DFT results

Crystal; Case; Theory; Remark; log10 of the forward rate constant in s⁻¹ at 200 °C; log10 of the forward rate constant in s⁻¹ at 300 °C; log10 of the forward rate constant in s⁻¹ at 400 °C; log10 of the site-normalized backward rate constant in s⁻¹ at unit coverages, 300 °C
reaction Rh(C2H4)(acac)* → Rh(acac)* + C2H4* on Rh(111); acac: acetylacetonate; harmonic transition-state theory on optB88-vdW//rev-vdW-DF2; "the same calculation in rev-vdW-DF2 missed its lab check on barriers; the saddle has no imaginary mode on a rigid slab"; 10.9; 11.4; 11.7; 11.7
elementary step N2H4* → NH2NH* + H* on EtCp-covered Ru(0001) (1.9 EtCp nm⁻²); in-plane cell area 1.59 nm²; harmonic transition-state theory on rev-vdW-DF2; this method missed its lab check on clean surfaces' barriers; 7.1; 8.2; 9.0; -0.8
reaction Mo(acac)* → Mo(CH3C(O)CHC(CH2)O)* + H* on Mo(111); acac: acetylacetonate; harmonic transition-state theory on optB88-vdW//rev-vdW-DF2; the same calculation in rev-vdW-DF2 missed its lab check on barriers; 8.4; 9.2; 9.7; 3.3